Simulation summary

| compound | space group | case | method | remark | surface energy [J/m²] |
|---|---|---|---|---|---|
| ordered Sn0.5Ge0.5O2 (001) surface | P21/c | 7.7 Å thick film | DFT-PBE | - | 1.24 |
| hexagonal Na3Bi | P63/mmc | (0001) surface, 11.2 Å film | DFT-PBEsol | - | 0.36 |
| ordered Zr0.5Ti0.5Si (100) surface | Pmn21 | 7.5 Å thick film | DFT (LDA) | - | 2.21 |
| ordered W0.5Mo0.5 (010) surface | Cmmm | 13.5 Å thick film | EAM (force field) | - | 2.38 |
| bismuth oxyselenide (101) surface | I4/mmm | 7.5 Å thick film | SevenNet-0 (machine-learned potential) | - | 0.35 |
| As3Ga2In3Sb2 (11-20) surface | R3m | 8.8 Å thick film | SCAN | doubtful: it includes the strain energy of another functional's geometry | 0.48 |
| ordered W0.75Mo0.25Si2 (010) surface | Immm | 7.8 Å thick film | PET-MAD-S 1.6 (machine-learned potential) | - | 2.14 |
| hexagonal tungsten(VI) oxide (11-20) surface | P6/mmm | 5.0 Å thick film | DFT-r2SCAN | - | 2.10 |